Simulation summary

formula & space group & system & method & remark & result \\
\hline
fluorite NpO$_2$ & - & tantalum on the neptunium site ($\mathrm{Ta_{Np}}$), 1 in 8 & B3PW91 & - & net spin magnetic moment per cell 22 Bohr magnetons; maximum local spin moment 3.273 Bohr magnetons \\
Al$_6$GaP$_4$As$_3$ & #160 & neutral hydrogen interstitial ($\mathrm{H_{i}}$), 42-atom cell & PBEsol & doubtful & net spin magnetic moment per cell 0.124 Bohr magnetons; maximum local spin moment 0.010 Bohr magnetons \\
MgRa$_2$Sb$_2$ & #72 & germanium on the antimony site ($\mathrm{Ge_{Sb}}$), 1 in 12 & r²SCAN & - & net spin magnetic moment per cell 1 Bohr magnetons; maximum local spin moment 0.330 Bohr magnetons \\
AlCrMnO$_4$ & #74 & neutral chromium-on-aluminum antisite ($\mathrm{Cr_{Al}}$), 28-atom cell & PBEsol & - & net spin magnetic moment per cell 5 Bohr magnetons; maximum local spin moment 3.935 Bohr magnetons \\
GeSe$_2$ & #122 & lithium on the germanium site ($\mathrm{Li_{Ge}}$), 1 in 10 & r²SCAN & - & net spin magnetic moment per cell 3 Bohr magnetons; maximum local spin moment 0.323 Bohr magnetons \\
PdCs$_2$I$_2$Br$_4$ & #139 & sulfur on the bromine site ($\mathrm{S_{Br}}$), 1 in 16 & r²SCAN & - & net spin magnetic moment per cell 1 Bohr magnetons; maximum local spin moment 0.503 Bohr magnetons \\
ordered Zn$_2$Sn$_{0.5}$Ge$_{0.5}$O$_4$ & #12 & neutral zinc vacancy ($\mathrm{V_{Zn}}$) (6-fold site), 28-atom cell & r²SCAN+D3(BJ)-ATM & - & net spin magnetic moment per cell 2 Bohr magnetons; maximum local spin moment 0.416 Bohr magnetons \\
ordered Mg$_{0.2}$Cd$_{0.8}$S$_{0.6}$Se$_{0.4}$ & #8 & manganese on the cadmium site ($\mathrm{Mn_{Cd}}$) (next to 4 Se), 1 in 12 & PBEsol & - & net spin magnetic moment per cell 5 Bohr magnetons; maximum local spin moment 4.178 Bohr magnetons \\
GeS2O8 & C2/m & neutral Li interstitial, 33-atom cell & r²SCAN+D3(BJ) & - & net spin magnetic moment per cell 1 Bohr magnetons; maximum local spin moment 0.311 Bohr magnetons \\
AlIn$_5$P$_6$ & #25 & neutral aluminum-on-phosphorus antisite ($\mathrm{Al_{P}}$) (site 3 of 4), 24-atom cell & PBEsol & doubtful & net spin magnetic moment per cell 0.207 Bohr magnetons; maximum local spin moment 0.013 Bohr magnetons \\
FeK$_2$O$_6$I & #225 & neutral iodine vacancy ($\mathrm{V_{I}}$), 40-atom cell & rMS-RPBEl & not the ground state; doubtful: the moment doesn't fit the electron count, so bands are partly filled on this k-mesh & net spin magnetic moment per cell 13.67 Bohr magnetons; maximum local spin moment 4.049 Bohr magnetons \\
zircon-type VYO$_4$ & - & barium on the yttrium site ($\mathrm{Ba_{Y}}$), 1 in 6 & PBEsol & doubtful & net spin magnetic moment per cell 0.337 Bohr magnetons; maximum local spin moment 0.036 Bohr magnetons \\
CuCsC$_2$ & #131 & neutral carbon vacancy ($\mathrm{V_{C}}$), 32-atom cell & LDA & - & net spin magnetic moment per cell 2 Bohr magnetons \\
monoclinic AlNbO4 & C2/m & Sn substituting for Nb, 16.7% Sn & PBEsol & - & net spin magnetic moment per cell 1 Bohr magnetons; maximum local spin moment 0.474 Bohr magnetons \\
FeCo3 & I4/mmm & neutral O interstitial, 32-atom cell & r²SCAN & doubtful & net spin magnetic moment per cell 65.34 Bohr magnetons \\
Na2CdPbO4 & P2/m & neutral Na vacancy (site 2 of 2), 32-atom cell & r²SCAN & - & net spin magnetic moment per cell 1 Bohr magnetons; maximum local spin moment 0.128 Bohr magnetons \\
ordered Hf$_{0.75}$Ti$_{0.25}$O$_2$ & #6 & nitrogen on the oxygen site ($\mathrm{N_{O}}$) (site 4 of 8), 1 in 32 & r²SCAN & - & net spin magnetic moment per cell 1 Bohr magnetons; maximum local spin moment 0.683 Bohr magnetons \\
scheelite-type CaMoO4 & I41/a & N substituting for O, 12.5% N & r²SCAN & - & net spin magnetic moment per cell 1 Bohr magnetons \\
rock-salt GaN & #225 & tungsten on the gallium site ($\mathrm{W_{Ga}}$), 1 in 16 & TM & doubtful: the moment doesn't fit the electron count, so bands are partly filled on this k-mesh & net spin magnetic moment per cell 2.688 Bohr magnetons; maximum local spin moment 1.775 Bohr magnetons \\
BSeS & P-1 & neutral Li interstitial, 36-atom cell & r²SCAN+D3(BJ) & - & net spin magnetic moment per cell 1 Bohr magnetons; maximum local spin moment 0.206 Bohr magnetons \\
triclinic WCuO$_4$ & - & indium on the tungsten site ($\mathrm{In_{W}}$), 1 in 4 & r²SCAN & not the ground state & net spin magnetic moment per cell 3 Bohr magnetons; maximum local spin moment 1.012 Bohr magnetons \\
HgK$_2$Te$_2$ & #72 & antimony on the tellurium site ($\mathrm{Sb_{Te}}$), 1 in 12 & optPBE-vdW & - & net spin magnetic moment per cell 1.001 Bohr magnetons; maximum local spin moment 0.272 Bohr magnetons \\
PtTl$_2$Cl$_5$Br & #107 & neutral bromine vacancy ($\mathrm{V_{Br}}$), 36-atom cell & GAM & - & net spin magnetic moment per cell 0.999 Bohr magnetons; maximum local spin moment 0.503 Bohr magnetons \\
ferroelectric NbLiO$_3$ & #161 & arsenic on the lithium site ($\mathrm{As_{Li}}$), 1 in 8 & BEEF-vdW & doubtful & net spin magnetic moment per cell 2 Bohr magnetons \\